Formula & Space group & Case & Functional & Remark & Result \\
\hline
GeRhTa & Pnma & isolated Ga impurity & r2SCAN meta-GGA & it replaces Ge & enthalpy of solution at saturation 0.45 eV; volume change 0.2 Å³ per solute atom \\
ZrPtGe & Pnma & dilute Ga solute & r2SCAN meta-GGA & it replaces Ge & enthalpy of solution at saturation 0.19 eV; volume change 0.3 Å³ per solute atom \\
EuSe₃Zr & Pnma & isolated Mn impurity & r2SCAN meta-GGA & it replaces Zr & enthalpy of solution at saturation 0.45 eV; volume change -0.5 Å³ per solute atom; magnetic moment of the solute atom 4.3 Bohr magnetons \\
CN₃Ti₄ & Pm3̄m & isolated Cu impurity & r2SCAN meta-GGA & it replaces Ti & enthalpy of solution at saturation 2.48 eV; volume change 0.7 Å³ per solute atom \\